Computed values

DFT (PBEsol) predicts that a substitutional boron impurity at the carbon site (BC) in Ca2Si3C (space group R32) (1 of 4 replaced) (remark: doubtful: it includes the strain energy of another functional's geometry) has a substitutional energy of -1.19 eV.

DFT (PBEsol) gives scheelite-type ReAgO4 a theoretical band gap Eg of 1.80 eV.

DFT (PBEsol) predicts that a two-dimensional structure of ordered FeS0.5Se0.5 (remark: doubtful) has a lattice parameter a of 3.597 Å, a mean nearest-neighbour (NN) spacing of 2.182 Å, a geometric thickness (center to center of the outermost atoms) of 2.589 Å and an average nearest-neighbor distance around Se (CN = 4) of 2.291 Å.

DFT (PBEsol) predicts that the (11-20) surface of In2GaPAs2 (space group P3m1) (8.3 Å film) has an electron affinity χ of 3.95 eV.

DFT (PBEsol) predicts that a substitutional zinc impurity at the silicon site (ZnSi) in NiSi2 (space group Immm) ((110)-oriented, in-plane biaxial strain of +2%, 1 of 16 sites doped) has a N(E) within ~0.4 eV of EF of 0.261 states/eV per atom.

DFT (PBEsol) gives a substitutional manganese impurity at the molybdenum site (MnMo) in MoF3 (space group R-3c) (1 of 8 replaced) a lattice parameter a of 5.356 Å, a lattice parameter c of 14.23 Å, an average nearest-neighbor distance at the 6-coordinate dopant site of 2.093 Å and a change in average atomic volume of 0.390 %.

DFT (r2SCAN) predicts that a Hg2Mg2S3Se(11-20) slab (space group R3m) (8.4 Å thin film) has a surface energy σ of 0.40 J/m^2.

DFT (LDA) gives CoFeSi (space group P-3m1) (with -1.2% equibiaxial strain parallel to (0001) in the ordered crystal's frame) a N(E) within ~0.4 eV of EF of 0.700 states/eV per atom, a degree of spin polarisation around EF of -19.01 % and a largest atomic spin magnetic moment of 2.759 μB.

rev-vdW-DF2 gives an ordered In0.75Ga0.25Te(010) slab (space group P-1) (7.0 Å thin film) a N(E) within ~0.2 eV of EF of 0.446 states/eV per atom.

DFT (r2SCAN) predicts that AlInSc3N5 (space group Imm2) has a theoretical band gap Eg of 1.25 eV.

PBE+D3(BJ) predicts that Cl substituting for Se in MoNbS2Se2 (space group P-6m2) (12.5% Cl) has a N(E) within ~0.4 eV of EF of 0.333 states/eV per atom.

DFT (PBE) predicts that an AlN(110) slab (space group F-43m) (10.9 Å thin film) has a surface energy σ of 2.22 J/m^2.